According to DFT (PBEsol), Rb4PtAs2 (space group R-3m) (at 1.5 GPa) has a density of states within about 0.2 eV of the Fermi level of 0.888 states/eV per atom.
At the DFT (r2SCAN) level, CaSnSeO6 (space group P312) shows a bulk modulus of 114 GPa.
According to DFT (r2SCAN), SnHf$_3$Cd$_4$O$_{12}$ (space group #2) (+3% uniaxial strain along [001]) has a median energy of the optical transitions of 8.323 eV, an energy relative to the unstrained cell of 8.326 meV/atom and a uniaxial stress, positive in tension of 7.250 GPa.
According to MACE-MPA-0 (machine-learned potential), Co$_2$Pt$_3$Mo$_3$ (space group #25) has a lowest optical phonon at the zone centre (negative if imaginary) of 52.52 cm⁻¹.